Computed values

carbon at a Σ = 27 (115)[1$\bar{1}$0] symmetrical tilt boundary in an fcc copper bicrystal (one solute atom per 1.00 nm²) was studied in r2SCAN (remark: this method missed its lab check), where its lowest segregation energy, referenced to an interstitial site in bulk Cu (negative values favour segregation) equals -0.55 eV.